Computed values

Crystal & Space group & System & Theory & Remark & Valence band maximum below the vacuum level [eV] \\
\hline
Zn₂SnSiN₄ & Pc, no. 7 & (010) face & r2SCAN+rVV10 & - & 5.15 \\
MgAl₂GeP₄ & Pmn2₁, no. 31 & (010) face & r2SCAN meta-GGA & - & 5.73 \\
Hg₃V₂O₆ & P1̄, no. 2 & (011̄) face & r2SCAN+rVV10 & - & 7.09 \\
CdZn2Sn3N6 & Pc & (010) surface & r2SCAN+rVV10 & - & 5.10 \\
InPF₆ & R3̄, no. 148 & (112̄0) face & r2SCAN meta-GGA & - & 7.79 \\
Ac2SbP & P63/mmc & (10-10) surface & r2SCAN+rVV10 & - & 3.90 \\
SrZnSe2 & Pnma & (101) surface & r2SCAN meta-GGA & - & 4.85 \\
AcThO₂N & P3̄m1, no. 164 & (0001) face & r2SCAN+rVV10 & - & 3.99 \\
AgAuTeS₃ & P2₁/m, no. 11 & (100) face & r2SCAN meta-GGA & - & 4.74 \\
m-zirconium dioxide & - & (111̄) face & r2SCAN meta-GGA & - & 6.83 \\
Mg₃GeTe & R3̄m, no. 166 & (0001) face & r2SCAN+rVV10 & - & 5.09 \\
CsRb₂Bi₂Nb₃O₁₂ & R3̄m, no. 166 & (0001) face & r2SCAN meta-GGA & - & 4.19 \\
Ba₂HgSe₂ & P4/nmm, no. 129 & (001) face & r2SCAN+rVV10 & - & 5.01 \\
Ge₇Si & P4̄3m, no. 215 & (100) face & r2SCAN meta-GGA & - & 4.98 \\
Mg₂SnP₂Te & I4̄m2, no. 119 & (116) face & r2SCAN+rVV10 & - & 5.70 \\
BaTm₂O₄ & Cmcm, no. 63 & (130) face & r2SCAN meta-GGA & 4f levels left out & 4.14 \\